## bare Al(111), surface Al atom (bonded to 9 Al, and to Mo of the adsorbate; 0.2 Å below the adsorbate-free surface's top heavy atom) beside intact adsorbed MoO2Cl2, coverage 0.91 per nm²
r2SCAN+rVV10 results
remark: partly dissociated, with a bond stretched by over 18%; at best metastable, as a reacted form is lower
shortest bond length Al-Al: 2.66 Å
longest bond length Al-Al: 3.01 Å
bond length Al-Mo (to the adsorbate): 2.48 Å